DFT results

a-HfO₂ with an OH site density of 6.7 sites/nm², reaction O-[C4H12NSi]* + HfCp(OMe)3 → O-Hf(C5H5)(OMe)2* + [C4H12NSi]OMe (HfCp(OMe)3 = (cyclopentadienyl)trimethoxohafnium) at a full inhibitor layer of bis(dimethylamino)dimethylsilane (bound by SiMe2(NMe2)2 + H* → SiC4H12N* + C2H7N; 1.7 per nm²), less one molecule per cell,, in-plane cell area 1.19 nm² | rev-vdW-DF2//r2SCAN+rVV10 (remark: not checked against measurements; one patch of a glass that a learned potential made) | ΔETS (vs. separated reactants) 0.24 eV | barrier height measured from the adsorbed state 1.79 eV | reaction energy from the separated reactants to the adsorbed products -0.09 eV | ΔE, separated reactants → separated products 0.75 eV
a-WO₃ surface (4.1 OH nm⁻²) representing the native oxide of tungsten, reaction O-H* + HfCp2Me2 → O-Hf(C5H5)2Me* + CH4 (HfCp2Me2 = bis(cyclopentadienyl)dimethylhafnium), in-plane cell area 1.46 nm² | ωB97M-V//r2SCAN+rVV10 (remark: r2SCAN+rVV10 missed its lab check on barriers; a lower path may exist; one patch of a glass that a learned potential made) | ΔETS (vs. separated reactants) -0.75 eV
non-crystalline Ta₃N₅, reaction Ta-N + H2O → Ta-OH + H-N of one molecule with one Ta-N bond, one typical reaction site, bond length 2.09 Å, first shell of the attacked Ta: 5 N, of the leaving N: 4 Ta at 97°, 99° and 148° to the bond | PBE0-D3(BJ) on r2SCAN+rVV10 geometries (remark: barely checked against measurements; a learned potential made the glass; other bonds change too; probably about 0.2 eV too low, to judge by coupled cluster on molecules; the search is unsure in glasses with a metal; the attacked bond doesn't fully break) | saddle-point energy (isolated molecule + pristine glass taken as zero) 0.29 eV | activation energy Ea from the lowest-energy pre-reaction state at the bond 0.88 eV
clean molybdenum (110) surface, reaction MoCl5 → MoCl4* + Cl* at a full inhibitor layer of isopropanol (bound by iPrOH → C3H7O* + ½ H2; 3.9 per nm²), less one molecule per cell,, in-plane cell area 1.54 nm² | r2SCAN+rVV10 (remark: not checked against measurements; an unconfirmed saddle; the inhibitors move aside, over an unknown barrier) | ΔETS (vs. separated reactants) -6.23 eV
clean (100) surface of TiN, reaction Ru(C6H6)(chd) → Ru(chd)* + C6H6* (Ru(C6H6)(chd) = (benzene)(1,3-cyclohexadiene)ruthenium) at a full inhibitor layer of acetic acid (bound by AcOH → C2H3O2* + ½ H2; 5.6 per nm²), in-plane cell area 1.78 nm² | r2SCAN+rVV10 (remark: not checked against measurements; from a constrained structure, not a true saddle) | ΔETS (vs. separated reactants) 5.71 eV | barrier height measured from the adsorbed state 6.31 eV | transition-state destabilization by the inhibitor (positive if raised), inhibited minus uninhibited surface at their respective best sites 6.67 eV
hydrogenated amorphous SiC with 42 atomic percent hydrogen (simulated as Si₄₀C₄₄H₆₀), reaction Si-Si + H2 → Si-H + H-Si of one molecule with one Si-Si bond, at one 2.4 Å bond picked as typical, with the attacked Si bonded to 3 C and 1 Si, and the leaving Si to 1 H, 1 C and 2 Si at angles of 106°, 107° and 115° to the bond | r2SCAN on r2SCAN+rVV10 geometries (remark: barely checked against measurements; the glass is a bond-switching model; other bonds change too; probably about 0.2 eV too low, to judge by coupled cluster on molecules; the highest of 2 saddles; a higher saddle may lie on the way) | saddle-point energy (isolated molecule + pristine glass taken as zero) 2.53 eV | activation energy Ea from the lowest-energy pre-reaction state at the bond 2.53 eV
clean tungsten (110) surface, reaction HfCp(NMe2)3 → C11H22HfN3* + H* (by C-H scission; HfCp(NMe2)3 = (cyclopentadienyl)tris(dimethylamido)hafnium) at a full inhibitor layer of benzotriazole (bound by benzotriazole → C6H5N3*; 2.0 per nm²), less one molecule per cell,, in-plane cell area 1.48 nm² | rev-vdW-DF2//r2SCAN+rVV10 (remark: not checked against measurements) | ΔETS (vs. separated reactants) -1.00 eV | barrier height measured from the adsorbed state 1.05 eV | transition-state destabilization by the inhibitor (positive if raised), inhibited minus uninhibited surface at their respective best sites 1.67 eV | reaction energy from the separated reactants to the adsorbed products -2.09 eV
a-SiO₂ with an OH site density of 4.1 sites/nm², reaction O-[C5H13O2Si]* + HfCp2Me2 → O-Hf(C5H5)2Me* + [C5H13O2Si]Me (HfCp2Me2 = bis(cyclopentadienyl)dimethylhafnium) at a full inhibitor layer of trimethoxy(propyl)silane (bound by Si(nPr)(OMe)3 + H* → SiC5H13O2* + CH4O; 2.8 per nm²), less one molecule per cell,, in-plane cell area 1.45 nm² | HSE06-D3(BJ)//r2SCAN+rVV10 (remark: not checked against measurements; a higher saddle may lie on the way; from a constrained structure, not a true saddle; one patch of a glass that a learned potential made; the slab has a lower form) | ΔETS (vs. separated reactants) 1.68 eV | barrier height measured from the adsorbed state 2.52 eV
BPSG dielectric containing three boron and two phosphorus atoms per 14 silicon atoms (represented by Si₂₈B₆P₄O₇₅), reaction P-O + NH3 → P-NH2 + H-O of one molecule with one P-O bond, at a 1.58 Å scissile bond chosen as representative, where the attacked phosphorus has 4 O ligands and the leaving oxygen binds 1 B and 1 P at 140° to the bond | PBE0-D3(BJ) on r2SCAN+rVV10 geometries (remark: barely checked against measurements; the glass is a bond-switching model; other bonds change too; probably about 0.2 eV too low, to judge by coupled cluster on molecules) | saddle-point energy (isolated molecule + pristine glass taken as zero) 1.72 eV
non-crystalline InGaZnO₄, reaction In-O + H2O → In-OH + H-O of one molecule with one In-O bond, at one 2.27 Å bond picked as typical, with the attacked In bonded to 6 O, and the leaving O to 2 Ga, 1 Zn and 1 In at angles of 95°, 96° and 96° to the bond | rev-vdW-DF2 on r2SCAN+rVV10 geometries (remark: barely checked against measurements; a learned potential made the glass; other bonds change too; probably about 0.2 eV too low, to judge by coupled cluster on molecules; the search is unsure in glasses with a metal; the attacked bond doesn't fully break; a higher saddle may lie on the way) | saddle-point energy (isolated molecule + pristine glass taken as zero) 1.28 eV
hydroxylated m-ZrO₂(1̄11) with 4.5 × 10¹⁴ bridging OH/cm², reaction Ru(tmm)(CO)3 → Ru(tmm)(CO)2* + CO (Ru(tmm)(CO)3 = tricarbonyl(trimethylenemethane)ruthenium) at a full inhibitor layer of (dimethylamino)trimethylsilane (bound by SiMe3(NMe2) + H* → SiC3H9* + C2H7N; 3.0 per nm²), in-plane cell area 1.33 nm² | optB88-vdW//r2SCAN+rVV10 (remark: not checked against measurements; from a constrained structure, not a true saddle) | ΔETS (vs. separated reactants) 3.48 eV | barrier height measured from the adsorbed state 4.07 eV | transition-state destabilization by the inhibitor (positive if raised), inhibited minus uninhibited surface at their respective best sites 2.85 eV
clean copper (111) surface, reaction [C4H10N]* + Hf(NMe2)4 → NMe2* + [C4H10N]Hf(NMe2)3 (Hf(NMe2)4 = tetrakis(dimethylamido)hafnium) at a full inhibitor layer of butylamine (bound by BuNH2 → C4H10N* + ½ H2; 6.1 per nm²), in-plane cell area 1.48 nm² | rev-vdW-DF2//r2SCAN+rVV10 (remark: not checked against measurements; a surface atom is drawn up, over an unknown barrier; an inhibitor lifts off the surface, over an unknown barrier; includes a rearrangement of the surface; the top may be a constrained point on the way into the layer) | ΔETS (vs. separated reactants) 2.52 eV
a-Ta₂O₅ with an OH site density of 4.7 sites/nm², reaction O-H* + Ru(EtCp)2 → O-Ru(EtCp)* + EtCpH (Ru(EtCp)2 = bis(ethylcyclopentadienyl)ruthenium) at a full inhibitor layer of (dimethylamino)trimethylsilane (bound by SiMe3(NMe2) + H* → SiC3H9* + C2H7N; 3.9 per nm²), in-plane cell area 1.27 nm² | rev-vdW-DF2//r2SCAN+rVV10 (remark: not checked against measurements; from a constrained structure, not a true saddle; one patch of a glass that a learned potential made; the slab has a lower form) | ΔETS (vs. separated reactants) 6.13 eV | transition-state destabilization by the inhibitor (positive if raised), inhibited minus uninhibited surface at their respective best sites 5.85 eV
amorphous Al2O3 with 7.2 OH per nm², reaction O-[C3H9Si]* + AlMe3 → O-AlMe2* + [C3H9Si]Me (AlMe3 = trimethylaluminium) at a full inhibitor layer of (dimethylamino)trimethylsilane (bound by SiMe3(NMe2) + H* → SiC3H9* + C2H7N; 2.7 per nm²), 1.11 nm² cell | ωB97M-V//r2SCAN+rVV10 (remark: not checked against measurements; one patch of a glass that a learned potential made; the slab has a lower form) | ΔETS (vs. separated reactants) 0.44 eV | barrier height measured from the adsorbed state 1.48 eV | reaction energy from the separated reactants to the adsorbed products -0.63 eV | ΔE, separated reactants → separated products 0.06 eV
non-crystalline Zr₂Al₂O₇, reaction Zr-O + H2O → Zr-OH + H-O of one molecule with one Zr-O bond, one typical bond, r = 2.06 Å, θ(Zr–O–Zr) = 111°/121° to it, nearest neighbors of attacked Zr: 8 O, of leaving O: 3 Zr | r2SCAN+rVV10 (remark: barely checked against measurements; a learned potential made the glass; other bonds change too; probably about 0.2 eV too low, to judge by coupled cluster on molecules; the search is unsure in glasses with a metal; the highest of 2 saddles; the attacked bond doesn't fully break; a higher saddle may lie on the way) | saddle-point energy (isolated molecule + pristine glass taken as zero) 1.90 eV
bare TiSi₂(001) in the C54 phase, reaction HfCp2Cl2 → Hf(C5H5)2Cl* + Cl* (HfCp2Cl2 = dichlorobis(cyclopentadienyl)hafnium), in-plane cell area 1.57 nm² | r2SCAN+rVV10 (remark: this method missed its lab check on barriers; the slab has a lower form) | ΔETS (vs. separated reactants) -1.80 eV
amorphous Si2N2O, reaction Si-N + HBr → Si-Br + H-N of one molecule with one Si-N bond, at one 1.73 Å bond picked for a low transition state, with the attacked Si bonded to 1 O and 3 N, and the leaving N to 3 Si at angles of 93° and 156° to the bond | PBE0-D3(BJ) on r2SCAN+rVV10 geometries (remark: barely checked against measurements; a learned potential made the glass; probably about 0.2 eV too low, to judge by coupled cluster on molecules; the highest of 2 saddles; the attacked bond doesn't fully break; a higher saddle may lie on the way) | saddle-point energy (isolated molecule + pristine glass taken as zero) 0.88 eV | activation energy Ea from the lowest-energy pre-reaction state at the bond 0.44 eV
amorphous Si₃N₄ film surface with NH₂ and NH site densities of 4.3 and 4.3 nm⁻², respectively, reaction [C2F3O2]* + Ru(EtCp)2 → EtCp* + [C2F3O2]Ru(EtCp) (Ru(EtCp)2 = bis(ethylcyclopentadienyl)ruthenium) at a full inhibitor layer of CF3COOH (bound by CF3COOH + NH2* → C2O2F3* + NH3; 3.4 per nm²), in-plane cell area 1.16 nm² | ωB97M-V//r2SCAN+rVV10 (remark: not checked against measurements; a structure isn't fully relaxed; from a constrained structure, not a true saddle; its edge-sharing tetrahedra may be unusually reactive; one patch of a glass that a learned potential made; other bonds change too; the slab has a lower form) | ΔETS (vs. separated reactants) 5.86 eV | barrier height measured from the adsorbed state 6.68 eV
clean ruthenium (0001) surface, reaction HfCl4 → HfCl3* + Cl* at a full inhibitor layer of benzaldehyde (bound by benzaldehyde → C7H5O* + ½ H2; 2.5 per nm²), less one molecule per cell,, in-plane cell area 1.57 nm² | r2SCAN+rVV10 (remark: not checked against measurements; an unconfirmed saddle; the inhibitors move aside, over an unknown barrier) | ΔETS (vs. separated reactants) -0.72 eV | barrier height measured from the adsorbed state 0.91 eV | transition-state destabilization by the inhibitor (positive if raised), inhibited minus uninhibited surface at their respective best sites 2.09 eV
a-TiO₂ with an OH site density of 4.1 sites/nm², reaction O-H* + HfCl4 → O-HfCl3* + HCl at a full inhibitor layer of butylphosphonic acid (bound by BuPO3H2 + OH* → PC4H10O3* + H2O; 3.4 per nm²), in-plane cell area 1.46 nm² | HSE06-D3(BJ)//r2SCAN+rVV10 (remark: not checked against measurements; a surface atom is drawn up, over an unknown barrier; from a constrained structure, not a true saddle; one patch of a glass that a learned potential made) | ΔETS (vs. separated reactants) 1.57 eV | barrier height measured from the adsorbed state 3.24 eV | transition-state destabilization by the inhibitor (positive if raised), inhibited minus uninhibited surface at their respective best sites 3.24 eV
Si(100)-(2×1):H with one H on each dimer atom, etch step Cl(g) → Cl (on its neighbour Si), with none of the surface's bonds parted (the first reaction of Cl• near the Si-Si back bond of (*Si)2SiCl2; once the site has reacted with 1 HCl), 1.18 nm² slab cell | RPBE//r2SCAN+rVV10 (remark: r2SCAN+rVV10 missed its lab check on barriers; a barrierless path may exist; another bond may react more easily; its electronic state is in doubt; semilocal DFT tends to lower or remove radicals' barriers; the etchant has already bound at the start; the saddle may be that of another motion; without the halogen atom's spin-orbit coupling) | apparent activation barrier relative to the separated reactants -0.89 eV
hydrogenated amorphous silicon carbon nitride (SiCN:H) with 39 at.% H (model composition Si₃₆N₂₂C₂₈H₅₄), reaction Si-H + NH3 → Si-NH2 + H2 of one molecule with one Si-H bond, 3-bond average, typical sites | rev-vdW-DF2 on r2SCAN+rVV10 geometries (remark: barely checked against measurements; the glass is a bond-switching model; probably about 0.2 eV too low, to judge by coupled cluster on molecules; at some sites it includes a lasting rearrangement of the glass) | saddle-point energy (isolated molecule + pristine glass taken as zero) 1.72 eV
Cu₂O(100) slab with 5.6 bridge-bonded OH per nm² (native Cu oxide model), reaction O-H* + MoCl5 → O-MoCl4* + HCl at a full inhibitor layer of bis(dimethylamino)dimethylsilane (bound by SiMe2(NMe2)2 + H* → SiC4H12N* + C2H7N; 1.4 per nm²), less one molecule per cell,, in-plane cell area 1.43 nm² | rev-vdW-DF2//r2SCAN+rVV10 (remark: not checked against measurements) | ΔETS (vs. separated reactants) -1.67 eV | barrier height measured from the adsorbed state 0.51 eV | transition-state destabilization by the inhibitor (positive if raised), inhibited minus uninhibited surface at their respective best sites -0.18 eV | reaction energy from the separated reactants to the adsorbed products -2.10 eV | ΔE, separated reactants → separated products -1.79 eV